DFT (PBEsol) run on In5Ga2P6As (R3m, no. 160), neutral As-on-Ga antisite (next to 1 As and 3 P), 42-atom simulation cell finished: mean outward relaxation of the nearest neighbours around the defect = 0.119 angstrom, maximum host-atom displacement Δr_max = 0.178 angstrom
DFT (r2SCAN) run on CaCdPH (P63mc), neutral Cd vacancy, 32-atom cell finished: mean outward relaxation of the nearest neighbours around the defect = 0.061 angstrom, maximum host-atom displacement Δr_max = 0.200 angstrom
DFT (r2SCAN) run on Fe4CoGe2 (R-3m, no. 166), neutral Co-on-Fe antisite (next to 3 Co, 7 Fe and 4 Ge), 28-atom simulation cell finished: mean outward relaxation of the nearest neighbours around the defect = -0.008 angstrom, maximum host-atom displacement Δr_max = 0.046 angstrom
DFT (r2SCAN) run on YSc2InN4 (Cmmm, no. 65), neutral In-on-Sc antisite, 32-atom simulation cell finished: mean outward relaxation of the nearest neighbours around the defect = 0.057 angstrom, maximum host-atom displacement Δr_max = 0.062 angstrom
DFT (r2SCAN) run on ordered ZnS0.125Se0.875 (P3m1, no. 156), neutral Se-site vacancy (site 5 of 7), 48-atom simulation cell finished: mean outward relaxation of the nearest neighbours around the defect = -0.398 angstrom, maximum host-atom displacement Δr_max = 0.659 angstrom
DFT (r2SCAN) run on Ga4N3As (Pm, no. 6), neutral Ga-site vacancy (site 2 of 4), 32-atom simulation cell (remark: doubtful: the result may have an error that comes from the set-up or the analysis) finished: mean outward relaxation of the nearest neighbours around the defect = 0.356 angstrom
DFT (r2SCAN) run on Ga4N3P (Pmn21, no. 31), neutral N-site vacancy (site 2 of 2), 32-atom simulation cell finished: mean outward relaxation of the nearest neighbours around the defect = -0.016 angstrom, maximum host-atom displacement Δr_max = 0.267 angstrom
r2SCAN+rVV10 run on SnGe6Se3Te4 (Cm, no. 8), neutral Ge-site vacancy (site 4 of 6), 42-atom simulation cell finished: mean outward relaxation of the nearest neighbours around the defect = 0.258 angstrom, maximum host-atom displacement Δr_max = 0.269 angstrom